Simulation summary

HSE06 predicts that TaCo$_3$ (No. 194) has a density of states within about 0.2 eV of the Fermi energy of 0.471 states/eV per atom.
r²SCAN predicts that In$_3$Au$_2$Co$_2$Sb$_3$ (No. 156) has a calculated energy band gap of 0.00 eV.
HSE06 predicts that CoAl$_6$Ge$_2$ (No. 189) (P$\bar{6}$2m configuration, 50% heteroatomic pairs) has a density of states within about 0.4 eV of the Fermi energy of 0.170 states/eV per atom.
HSEsol gives BaSrPt$_2$Sn$_6$ (No. 38) a cell volume per atom of 25.7 A^3/atom.